With rev-vdW-DF2//r²SCAN+rVV10, we obtain for the reaction NH2(surface) + HBr(g) → Br(surface) + NH3(g) on AlN(0001), with NH2 on three in four of the top Al atoms and NH3 on the rest, after replacing 3.0 NH2 per nm² by Br (1.00 nm² cell) (remark: not checked against measurements; a rebuilt layer, which a real surface needn't reach; the polar slab has an unscreened field) an average ΔE of reaction over the coverage range from zero to the present coverage of -0.83 eV and a mean ΔE_rxn from 1.0 nm⁻² up to this coverage of -0.81 eV.

With HSE06//r²SCAN+rVV10, we obtain for the reaction 1/2 F2(g) → F(surface) on initially bare Si0.5Ge0.5(100), with buckled dimers (p(2×2)), after adsorbing 8.2 F per nm² (1.23 nm² cell) (remark: r2SCAN+rVV10 missed its lab check on metals; a rebuilt layer, which a real surface needn't reach; one random arrangement of the alloy) an average ΔE of reaction over the coverage range from zero to the present coverage of -4.40 eV and a mean ΔE_rxn from 6.5 nm⁻² up to this coverage of -4.46 eV.

With r²SCAN+rVV10, we obtain for the reaction OH(surface) + HCl(g) → Cl(surface) + H2O(g) on Si(100)-(2×1), with one OH and one H on each dimer, and every OH on the same side of the row, after replacing 1.7 OH per nm² by Cl (1.18 nm² cell) (remark: this method missed its lab check on metals) an average ΔE of reaction over the coverage range from zero to the present coverage of -0.21 eV and a mean ΔE_rxn from 0.8 nm⁻² up to this coverage of -0.23 eV.

Calculations on the reaction N(surface) + 3/2 F2(g) → 3 F(surface) + 1/2 N2(g) on reconstructed clean β-Si₃N₄(0001) surface after replacement of 4.0 N atoms per nm² with 3 F each (1.50 nm² cell) with r²SCAN+rVV10 (remark: not checked against measurements; a rebuilt layer, which a real surface needn't reach; its edge-sharing tetrahedra may be unusually reactive) yield an average ΔE of reaction over the coverage range from zero to the present coverage of -14.23 eV.

With rev-vdW-DF2//r²SCAN+rVV10, we obtain for the reaction O(surface) + F2(g) → 2 F(surface) + 1/2 O2(g) on rearranged form of bare monoclinic HfO2(001), after replacing 5.7 O per nm² by 2 F each (1.05 nm² cell) (remark: not checked against measurements) an average ΔE of reaction over the coverage range from zero to the present coverage of -5.17 eV.

Calculations on the reaction I(g) → I(surface) on initially bare Cu(100), after adsorbing 3.9 I per nm² (1.01 nm² cell) with rev-vdW-DF2//r²SCAN+rVV10 (remark: r2SCAN+rVV10 missed its lab check) yield an average ΔE of reaction over the coverage range from zero to the present coverage of -3.06 eV.

Calculations on the reaction F(g) → F(surface) on initially bare Al(111), after adsorbing 7.3 F per nm² (0.83 nm² cell) with RPBE//r²SCAN+rVV10 (remark: r2SCAN+rVV10 missed its lab check; a rebuilt layer, which a real surface needn't reach) yield an average ΔE of reaction over the coverage range from zero to the present coverage of -5.06 eV.

Calculations on the reaction NH3(g) → N(surface) + 3/2 H2(g) on Ir(111) slab, initially bare, with N surface coverage of 5.2 atoms per square nanometre (0.76 nm² cell) with r²SCAN+rVV10 (remark: this method missed its lab check) yield an average ΔE of reaction over the coverage range from zero to the present coverage of 0.80 eV.

Calculations on the reaction O(surface) + 2 HF(g) → 2 F(surface) + H2O(g) on surface-fluorinated MgO(111) with an initial bridging F density of 13.1 nm⁻² and 2 additional F in place of each of 3.3 O per nm² (0.92 nm² cell) with rev-vdW-DF2//r²SCAN+rVV10 (remark: not checked against measurements; a rebuilt layer, which a real surface needn't reach) yield an average ΔE of reaction over the coverage range from zero to the present coverage of -1.34 eV and a mean ΔE_rxn from 2.2 nm⁻² up to this coverage of -2.23 eV.

Calculations on the reaction HF(g) → HF(surface, split or whole) on structurally rearranged amorphous SiO₂ carrying free OH groups after adsorbing 2.8 HF molecules per square nanometer (1.45 nm² cell) with r²SCAN+rVV10 (remark: not checked against measurements; a rebuilt layer, which a real surface needn't reach; its edge-sharing tetrahedra may be unusually reactive; one patch of a glass that a learned potential made) yield an average ΔE of reaction over the coverage range from zero to the present coverage of -1.72 eV and a mean ΔE_rxn from 1.4 nm⁻² up to this coverage of -1.45 eV.

Calculations on the reaction HBr(g) → Br(surface) + 1/2 H2(g) on Br/Ge(100), coverage 6.3 Br nm⁻², adsorbed on the clean p(2×2) buckled-dimer reconstruction (1.28 nm² cell) with HSE06//r²SCAN+rVV10 (remark: r2SCAN+rVV10 missed its lab check on metals) yield an average ΔE of reaction over the coverage range from zero to the present coverage of -1.23 eV.

With r²SCAN+rVV10, we obtain for the reaction 1/2 F2(g) → F(surface) on Mo(110)-(2×1)-O (0.5 ML, threefold hollow sites) after adsorption of 21.5 F atoms/nm² (1.12 nm² cell) (remark: this method missed its lab check; a rebuilt layer, which a real surface needn't reach) an average ΔE of reaction over the coverage range from zero to the present coverage of -3.59 eV and a mean ΔE_rxn from 14.3 nm⁻² up to this coverage of -3.60 eV.

Calculations on the reaction HF(g) → HF(surface, split or whole) on anatase TiO₂(001) bearing 4.7 terminal OH groups per nm², after uptake of 0.8 HF per nm² (1.28 nm² cell) with RPBE//r²SCAN+rVV10 (remark: not checked against measurements; a rebuilt layer, which a real surface needn't reach) yield an average ΔE of reaction over the coverage range from zero to the present coverage of -0.80 eV.

Calculations on the reaction N(surface) + 3 HCl(g) → 3 Cl(surface) + NH3(g) on initially bare TiN(111), ending in Ti, after replacing 3.2 N per nm² by 3 Cl each (0.93 nm² cell) with rev-vdW-DF2//r²SCAN+rVV10 (remark: not checked against measurements; its electronic state is in doubt; r2SCAN+rVV10's magnetism here may be an artefact) yield an average ΔE of reaction over the coverage range from zero to the present coverage of -5.64 eV and a mean ΔE_rxn from 1.1 nm⁻² up to this coverage of -5.38 eV.

Calculations on the reaction HF(g) → HF(surface, split or whole) on 6.0 HF/nm² adsorbed on hydroxylated monoclinic ZrO₂(1̄11) with an initial bridging-OH coverage of 4.5 nm⁻² (1.33 nm² cell) with rev-vdW-DF2//r²SCAN+rVV10 (remark: not checked against measurements; a rebuilt layer, which a real surface needn't reach) yield an average ΔE of reaction over the coverage range from zero to the present coverage of -1.42 eV and a mean ΔE_rxn from 4.5 nm⁻² up to this coverage of -0.91 eV.

Calculations on the reaction O(surface) + 2 HF(g) → 2 F(surface) + H2O(g) on restructured a-Al₂O₃ with F after substituting 2 F for each of 5.4 O atoms per nm² (1.11 nm² cell) with HSE06//r²SCAN+rVV10 (remark: not checked against measurements; a rebuilt layer, which a real surface needn't reach; one patch of a glass that a learned potential made) yield an average ΔE of reaction over the coverage range from zero to the present coverage of -1.29 eV and a mean ΔE_rxn from 3.6 nm⁻² up to this coverage of -1.09 eV.

Calculations on the reaction O(surface) + F2(g) → 2 F(surface) + 1/2 O2(g) on rearranged form of fluorinated β-Ga2O3(010), with terminal F and bridging F, after replacing 4.4 O per nm² by 2 F each (1.37 nm² cell) with rev-vdW-DF2//r²SCAN+rVV10 (remark: not checked against measurements; a rebuilt layer, which a real surface needn't reach) yield an average ΔE of reaction over the coverage range from zero to the present coverage of -3.80 eV.

Calculations on the reaction 1/2 F2(g) → F(surface) on initially bare CoSi2(111), ending in a Si-Co-Si trilayer, after adsorbing 3.6 F per nm² (1.10 nm² cell) with r²SCAN+rVV10 (remark: not checked against measurements) yield an average ΔE of reaction over the coverage range from zero to the present coverage of -4.14 eV and a mean ΔE_rxn from 0.9 nm⁻² up to this coverage of -4.16 eV.

With r²SCAN+rVV10, we obtain for the reaction Cl(g) → Cl(surface) on InP (110) surface, bare before adsorption, with 16.3 × 10¹⁴ Cl atoms/cm² adsorbed (1.47 nm² cell) (remark: this method missed its lab check on metals; a rebuilt layer, which a real surface needn't reach) an average ΔE of reaction over the coverage range from zero to the present coverage of -2.92 eV.

Calculations on the reaction H(g) → H(surface) on initially bare diamond(100), with symmetric dimers (2×1), after adsorbing 15.8 H per nm² (1.01 nm² cell) with rev-vdW-DF2//r²SCAN+rVV10 (remark: r2SCAN+rVV10 missed its lab check on metals; r2SCAN+rVV10's magnetism here may be an artefact) yield an average ΔE of reaction over the coverage range from zero to the present coverage of -4.31 eV.

With HSE06//r²SCAN+rVV10, we obtain for the reaction HCl(g) → HCl(surface, split or whole) on rearranged form of hydroxylated hexagonal La2O3(0001), with OH, after adsorbing 5.0 HCl per nm² (1.20 nm² cell) (remark: not checked against measurements; a rebuilt layer, which a real surface needn't reach) an average ΔE of reaction over the coverage range from zero to the present coverage of -1.75 eV and a mean ΔE_rxn from 3.3 nm⁻² up to this coverage of -1.35 eV.